Calculated properties

LaScHf2O7 (space group C2/c), C2 order with 33% unlike pairs
functional: GGA-PBEsol
remark: doubtful
hole effective mass (harmonic mean over directions): 1.905 m_e

CuAg2AuSn2 (space group P-3m1)
functional: PET-OMat-S (machine-learned potential)
C<sub>11</sub>: 81.44 GPa
C<sub>12</sub>: 87.63 GPa
C<sub>13</sub>: 59.43 GPa
C<sub>33</sub>: 71.39 GPa
C<sub>44</sub>: -0.38 GPa